DFT results

Compound	Case	Theory	Result
the reactant complex of the gas-phase protolysis Ti(OH)Br3 + H2O → Ti(OH)2Br2 + HBr	singlet	ωB97X-D3(BJ)	scissile Ti–Br bond distance 2.40 Å; Ti-Br Mayer bond order (bond broken by the reaction) 0.98; scissile H–O bond distance 0.97 Å; H-O Mayer bond order (bond broken by the reaction) 0.95; Ti–O separation for the bond created by the reaction 2.26 Å; Ti-O Mayer bond order (bond formed by the reaction) 0.38
homogeneous gas-phase protolytic reaction between TiBr4 and CH3CH2OH producing Ti(CH3CH2O)Br3 and HBr	-	ωB97X-D3(BJ)	internuclear separation of the reacting Ti–Br bond in the first reactant 2.30 Å; Mayer bond order in reactant 1 of the Ti–Br bond involved in the reaction 1.24; Hirshfeld charge q_Ti in reactant 1 0.30 e; internuclear distance of the reacting H–O bond in the second reactant 0.96 Å; Mayer bond index for the H-O bond that reacts in the second reactant 0.98